Calculated properties

crystal; case; functional; remark; result
C adatom on the Ru(0001) surface with an initial CO areal density of 3.9 nm⁻²; 1.02 nm² cell; optB88-vdW//rev-vdW-DF2; the same calculation in rev-vdW-DF2 missed its lab check on clean surfaces; "reaction energy of formation from gaseous CH4 and gaseous H2 1.30 eV; adsorption energy difference from the bare surface (positive if weaker) 0.14 eV"
single Mo adatom on Cu(100) with 0.25 ML Zr substituted into the top layer; -; DFT-PBEsol; "the same calculation in r2SCAN+rVV10 missed its lab check on metal adatoms; the adatom is metastable, as it's lower once it enters or rearranges the surface; functionals disagree on its spin; the added element's arrangement is assumed"; adsorption energy referenced to the isolated gas-phase atom (negative if bound) -4.358 eV
C2H4(ads) → CH2CH(ads) + H(ads) on Rh(111) at a C precoverage of 4.0 nm⁻²; 1.01 nm² cell; rev-vdW-DF2; -; "length of the breaking C-H bond in the transition state 1.64 Å; transition-state imaginary-mode wavenumber with immobile slab atoms, sign dropped 737 1/cm; net charge on the adsorbate at the saddle point (Bader partitioning) -0.10 e; ZPVE correction to the forward barrier height -0.17 eV"
InGaZnO4 in a low-density amorphous state at 5.24 g/cm³; "Ga atom (bonded to 4 O; 3.96 Å from the defect) at interstitial H (charge -1; as H on metal; nearest metals In at 1.8 Å, In at 2.8 Å, Ga at 3.0 Å, Zn at 3.2 Å and In at 3.3 Å)"; DFT-r2SCAN; "such values missed their lab check; a learned potential made the glass; usually not the lowest form at this charge; includes a lasting rearrangement of the glass; the sign means little, as η is near 1"; "⁷¹Ga NMR quadrupolar coupling parameter C_Q -19.1 MHz; asymmetry parameter η of the electric field gradient tensor 0.91"
the reaction acac* → CH3C(CH)O* + CH3CO* on Mo(110); acac: acetylacetonate; rev-vdW-DF2; this method missed its lab check; activation barrier relative to the adsorbed reactant 0.47 eV
gas-phase ion-pair formation e⁻ + APTES → CH3CH2OSi(O)(OCH2CH3)CH2CH2CH2NH2⁺ (rearranged) + C2H5⁻ + e⁻; parent molecule: (3-aminopropyl)triethoxysilane; r2SCAN-D4//ωB97X-D3(BJ); not checked against measurements; thermochemical threshold E_th(0 K) 8.18 eV
adlayer of acac on the Co/Si-terminated CoSi2(110) surface; 1.62 nm² cell, acac: acetylacetonate; rev-vdW-DF2; -; "work function at a coverage of 0.6 per nm² 4.71 eV; q_Bader per adsorbate (average, 0.6 nm⁻²) -2.18 e; work function at a coverage of 1.2 per nm² 4.58 eV; q_Bader per adsorbate (average, 1.2 nm⁻²) -2.46 e; work function at a coverage of 1.9 per nm² 4.25 eV; q_Bader per adsorbate (average, 1.9 nm⁻²) -2.22 e"
reactant complex (RC) for TiF4 + (CH3)2NNH2 → Ti(CH3N(CH3)NH)F3 + HF (protolysis, gas phase); singlet; PBE0-D3(BJ)//ωB97X-D3(BJ); not checked against measurements; enthalpy change from the free reactants at 298 K -81.4 kJ/mol
non-crystalline In-Zn oxide of metal composition In:Zn = 5:1; "In atom (bonded to 5 O; 3.73 Å from the defect) at an O vacancy holding one H (charge +1; as H on metal; the missing O was bonded to 1 In and 2 Zn; nearest metals In at 1.8 Å, Zn at 2.1 Å, Zn at 2.7 Å, In at 3.6 Å and In at 3.6 Å)"; DFT-r2SCAN; "such values missed their lab check, which had only other elements; a learned potential made the glass"; "¹¹⁵In NMR quadrupolar coupling parameter C_Q 228 MHz; asymmetry parameter η of the electric field gradient tensor 0.41"
Al–CH3CH(CH2)CH3 bond scission in Al(CH3CH(CH2)CH3)2Cl* yielding Al(CH3CH(CH2)CH3)Cl* and CH3CH(CH2)CH3* on the Al/Sc-terminated Al3Sc(111) slab; -; optB88-vdW//rev-vdW-DF2; the same calculation in rev-vdW-DF2 missed its lab check; "activation barrier relative to the adsorbed reactant 0.64 eV; transition-state energy referenced to the vapour-phase reactant -1.37 eV"
breaking of the Si-O bond of SiF2-O by HF under aqueous conditions in strained SiO2 modeled as the cyclic cluster SiF2O(SiH2O)2; 3 further explicit waters, etchant at 1 mol/L, associative path; ωB97M-V/C-PCM//B3LYP-D4; this method missed its lab check; "Gibbs free energy of the reactant complex relative to the separated reactants at 25 °C 27.1 kJ/mol; free energy of TS1 with respect to the isolated reactants at 25 °C (Si–F formation with 2 H transfers) 49.6 kJ/mol; ΔG(separated reactants → intermediate adduct) at 25 °C 43.2 kJ/mol; Gibbs free energy of TS2 (Si–O bond cleavage with H transfer) relative to the separated reactants at 25 °C 38.7 kJ/mol; ΔG_PC relative to isolated reactants (T = 25 °C) 24.8 kJ/mol"
non-crystalline Ga-Zn oxide of metal composition Ga:Zn = 2:1; "interstitial H (charge 0; with a neutral H atom or a hole on O)"; DFT-r2SCAN; "not checked against measurements; a learned potential made the glass; such forms are almost never the stable ones; some sites aren't minima in HSE06"; "total In, Ga and H hyperfine broadening of the ESR signal (1σ), average of 4 sites 14.7 mT; square root of the second central moment of the full In, Ga and H EPR hyperfine pattern, minimum over 4 sites 7.9 mT; maximum standard deviation of the full EPR spectrum due to In, Ga and H hyperfine coupling among 4 sites 17.3 mT; 1σ spread over 4 sites in the rms width of the full EPR spectrum due to In, Ga and H hyperfine splittings 4.6 mT"
4H-SiC(0001), with one H on each top Si atom, after adsorbing 2.0 HCl per nm²; removal of one surface atom as SiH3(g), 0.98 nm² cell; rev-vdW-DF2//r2SCAN+rVV10; "not checked against measurements; a rebuilt layer, which a real surface needn't reach; an upper bound; on the hexagonally stacked one of this polytype's two terraces"; removal energy at the easiest site found, with any ligands taken from the surface 3.27 eV
Ni(CH2CHCH2)Cp adsorbed on Ni/Si-terminated NiSi(111) precovered with 2.6 Si per nm²; 1.16 nm² cell; rev-vdW-DF2; this method missed its lab check on clean surfaces; "formation energy (against Ni(CH2CHCH2)Cp(g)) -1.70 eV; adsorption energy difference from the bare surface (positive if weaker) 0.22 eV"
an isolated pair of neutral Cl and Rh atoms; lowest electronic state found, spin-unrestricted; scalar-relativistic ωB97M-V; unlike r2SCAN's; "number of spin-up minus spin-down electrons with the atoms 0.35 Å apart 0.00; number of spin-up minus spin-down electrons with the atoms 1 Å apart 0.00"
wurtzite-structure Al0.67Sc0.33N with 16.7% of its cation sites occupied by La; (0001) film at +2% biaxial strain, one quasi-random Al24Sc16La8N48 cell; DFT-r2SCAN; not checked against measurements; longitudinal bulk acoustic wave velocity along the c axis, open circuit 7.26 km s⁻¹